Co(acac)3 adsorbed on Si-terminated CoSi2(111) precovered with 4.0 Si per nm², 1.49 nm² cell, acac: acetylacetonate / rev-vdW-DF2 (remark: this method missed its lab check on clean surfaces) / adsorption energy (negative if bound): -1.24 eV / change in adsorption energy from the clean surface (positive if weaker): -0.31 eV
MeOH adsorbed on β-Si3N4(0001) with 6.0 Cl and 6.0 NH per nm², coverage 0.67 per nm², intact / r²SCAN+rVV10 (remark: not checked against measurements) / adsorption energy (negative if bound): -0.25 eV
F on Al3Ta(110), Al-terminated and precovered with 17.2 F adatoms/nm², 1.4 nm² cell / RPBE//rev-vdW-DF2 (remark: the same calculation in rev-vdW-DF2 missed its lab check on clean surfaces; the surface itself rearranges; the layer rearranges into a lower form than its reference; the layer has a lower arrangement that the search missed; may include a further rebuilding of the surface; the layer is metastable) / adsorption energy (negative if bound): -4.06 eV / change in adsorption energy from the clean surface (positive if weaker): 1.06 eV
Si3H8* on Co/Si-terminated CoSi(100) bearing 3.2 pre-adsorbed N,N′-dimethylacetamidinate (Me-amd) ligands per nm², 1.56 nm² cell, Me-amd: N,N'-dimethylacetamidinate / rev-vdW-DF2 (remark: this method missed its lab check on clean surfaces; it may split as it lands; the layer has a lower arrangement that the search missed) / adsorption energy (negative if bound): -0.86 eV
O3 adsorbed on GaAs(100)-(2×2), ending in As-S pairs, coverage 0.78 per nm², intact / r²SCAN+rVV10 (remark: not checked against measurements; at best metastable, as a reacted form is lower in r2SCAN+rVV10) / adsorption energy (negative if bound): -1.60 eV
Pt(CH2CHCH2)2 adsorbed on Si-terminated PtSi(011) (axes b < a < c) precovered with 3.8 CH2CHCH2 per nm², 1.58 nm² cell / optB88-vdW//rev-vdW-DF2 (remark: the same calculation in rev-vdW-DF2 missed its lab check on clean surfaces; the layer rearranges into a higher form than its reference, and a lower one may exist) / adsorption energy (negative if bound): -2.79 eV / change in adsorption energy from the clean surface (positive if weaker): 1.15 eV
HI adsorbed on Ru(0001) precovered with 3.1 Me-amd per nm², 1.59 nm² cell, Me-amd: N,N'-dimethylacetamidinate / optB88-vdW//rev-vdW-DF2 (remark: the same calculation in rev-vdW-DF2 missed its lab check on clean surfaces) / adsorption energy (negative if bound): -0.38 eV
SiH3(NMe2) adsorbed on Ge(100)-(2×1), with one SH and one H on each dimer, and every SH on the same side of the row, coverage 0.78 per nm², intact / rev-vdW-DF2//r²SCAN+rVV10 (remark: not checked against measurements; at best metastable, as a reacted form is lower in r2SCAN+rVV10) / adsorption energy (negative if bound): -0.38 eV
EtSH adsorbed on fluorinated bixbyite Y2O3(111), with 9.3 F per nm², coverage 0.52 per nm², intact / r²SCAN+rVV10 (remark: not checked against measurements; one of several forms of this termination) / adsorption energy (negative if bound): -0.74 eV
Rh(acac)(CO)2 adsorbed on Rh(111) precovered with 7.6 CO per nm², 1.57 nm² cell, acac: acetylacetonate / RPBE//rev-vdW-DF2 (remark: the same calculation in rev-vdW-DF2 missed its lab check on clean surfaces) / adsorption energy (negative if bound): 0.20 eV / change in adsorption energy from the clean surface (positive if weaker): 0.87 eV
H2O adsorbed on Mo(321) precovered with 1.2 C6H6 per nm², 1.67 nm² cell / r²SCAN+rVV10//rev-vdW-DF2 (remark: the same calculation in rev-vdW-DF2 missed its lab check on clean surfaces) / adsorption energy (negative if bound): -0.97 eV
adsorbed Al(C2H5)Cl2 on θ-CuAl2(101) with mixed Al/Cu termination / r²SCAN+rVV10//rev-vdW-DF2 (remark: the same calculation in rev-vdW-DF2 missed its lab check) / adsorption energy (negative if bound): -1.72 eV / formation energy (against Al(s), CH4(g), HCl(g) and H2(g)): -2.38 eV
SiMe2(NMe2)2 adsorbed on 4H-SiC(0001), with one H on each top Si atom, coverage 1.02 per nm², intact / ωB97M-V//r²SCAN+rVV10 (remark: not checked against measurements) / adsorption energy (negative if bound): -0.52 eV
HCl adsorbed on Al/Rh-terminated RhAl(110) precovered with 7.9 P per nm², 1.01 nm² cell / RPBE//rev-vdW-DF2 (remark: the same calculation in rev-vdW-DF2 missed its lab check on clean surfaces; the layer has a lower arrangement that the search missed; the search may have missed a lower arrangement of the layer) / adsorption energy (negative if bound): 0.06 eV
SiH3(NiPr2)(ads) on clean Ti(0001), coverage 0.84 per nm², intact / vdW-DF2 (remark: the same calculation in r2SCAN+rVV10 missed its lab check; at best metastable, as a reacted form is lower in r2SCAN+rVV10) / adsorption energy (negative if bound): -0.43 eV
SiMe3(NMe2) adsorbed on bare Si(111), with adatoms and rest atoms (2×2), coverage 0.65 per nm², intact / HSE06-D3//r²SCAN+rVV10 (remark: the same calculation in r2SCAN+rVV10 missed its lab check) / adsorption energy (negative if bound): -1.77 eV